Computed values

Q: What does RPBE give for F at the coincidence interface of Cu(111) with Si-terminated 3C-SiC(111) (one solute atom per 0.72 nm², matched at 13:9 surface cells, rotated by 13.9°, SiC strained by -1.4% and -1.4%) (remark: not checked against measurements; an idealized interface, with no sites tried inside the SiC)?
A: The lowest segregation energy, referenced to a substitutional site in bulk Cu (negative values favour segregation) is -2.25 eV.